Simulation summary

Calculations on a complex of an interstitial O atom and a La-site vacancy in LaSi$_{2}$ [I4$_{1}$/amd] with r²SCAN (remark: probably only metastable against splitting into two defects) yield a ΔV$_{rel}$, 216-site supercell of 2.1 Å³, a minimum interatomic distance between the defect atom and Si of 1.67 Å, an O–vacancy-centre distance of 2.58 Å and a Bader net charge of the oxygen atom forming the defect of -1.53 e.